We ran optB88-vdW on Co8RhPt (space group P4/m, tetragonal) (remark: doubtful: it includes the strain energy of another functional's geometry) and found that its ΔH_mix relative to Co4Pt (I4/m) and Co4Rh (I4/m) is 1.061 meV/atom.